Calculated properties

B2GP-PLYP-D3(BJ)//ωB97X-D3(BJ) run on gaseous Mo(CO)2, name: dicarbonylmolybdenum (remark: this method's mean absolute error is over its lab check's limit; a ground state's spin is unsure) finished: adiabatic ionization energy = 7.12 eV
ωB97M-V//ωB97X-D3(BJ) run on gaseous GeOI, name: iodooxogermanium (remark: not checked against measurements) finished: adiabatic ionization energy (the cation is rearranged) = 8.01 eV, adiabatic electron affinity = 3.59 eV